{"compound": "TiSi2", "space_group": "Cmcm", "system": "In_Ti, rich limits from the elemental reference phases or the onset of spontaneous vacancy formation, neglecting secondary compound phases", "method": "optB86b-vdW on r²SCAN geometries", "remark": "not checked against measurements", "solution energy (Ti-rich, In from bulk In) [eV]": 5.64, "solution energy (Si-rich, In from bulk In) [eV]": 3.95}
{"compound": "V2N", "space_group": "P-31m", "system": "Hf on V's site", "method": "r2SCAN", "remark": "not checked against measurements", "solution energy (against bulk Hf and bulk V) [eV]": 0.37}
{"compound": "TiO2 glass", "system": "one N2 molecule, guest in the most stable position of one cell, its centre 2.07 Å from the nearest atom of the empty glass, nearest guest–host pair N–Ti at 2.43 Å", "method": "r²SCAN on r²SCAN+rVV10 geometries", "remark": "not checked against measurements; a learned potential made the glass", "solution energy (from the free gas, negative if bound) [eV]": 1.54}
{"compound": "NbSi2", "space_group": "P6222", "system": "C_i, most favorable site, C 4-fold coordinated to Si, μ_C referenced to CH4 consumed and H2 formed", "method": "PBEsol on rescaled r²SCAN geometries", "remark": "not checked against measurements", "solution energy (without zero-point energy) [eV]": 4.07, "solution energy (with zero-point energy from r2SCAN) [eV]": 3.50}